Computed values

* HgCu2SiTe3S [Cm]: r2SCAN+rVV10 rms displacement of Cu along the a axis at 298 K 0.132 Å, square root of the b-axis mean-square displacement of Cu at 298 K 0.131 Å, √⟨u_c²⟩ of Cu at 298 K 0.135 Å, rms displacement of Hg along the a axis at 298 K 0.182 Å, square root of the b-axis mean-square displacement of Hg at 298 K 0.131 Å, √⟨u_c²⟩ of Hg at 298 K 0.146 Å
* ordered MgSiAs0.5P1.5 [C2]: r2SCAN rms displacement of As along the a axis at 298 K 0.101 Å, square root of the b-axis mean-square displacement of As at 298 K 0.085 Å, √⟨u_c²⟩ of As at 298 K 0.087 Å, rms displacement of P along the a axis at 298 K 0.089 Å, square root of the b-axis mean-square displacement of P at 298 K 0.086 Å, √⟨u_c²⟩ of P at 298 K 0.085 Å
* Sn4Bi2Se7 [C2/m]: r2SCAN+rVV10 rms displacement of Bi along the a axis at 298 K 0.150 Å
* FeGeOS [Pca21]: r2SCAN rms displacement of Fe along the a axis at 298 K 0.132 Å, square root of the b-axis mean-square displacement of Fe at 298 K 0.108 Å, √⟨u_c²⟩ of Fe at 298 K 0.145 Å, rms displacement of Ge along the a axis at 298 K 0.113 Å, square root of the b-axis mean-square displacement of Ge at 298 K 0.120 Å, √⟨u_c²⟩ of Ge at 298 K 0.120 Å